{"compound": "InGaAl2P4", "space_group": "R3m", "system": "neutral P vacancy (next to 1 Al and 3 In), 32-atom cell", "method": "LDA", "remark": "doubtful", "calculated widest gap near the Fermi level [eV]": 0.401}